{"formula": "2H-CuGaO2", "sg": "P63/mmc", "case": "+2% uniaxial strain along [0001], other dimensions held", "xc": "PBEsol+D3(BJ)", "calculated band gap [eV]": 0.78, "experiment": "unstrained CuGaO2 (phase not stated): optical gap = 3.6 eV (direct absorption edge, at F and L points)"}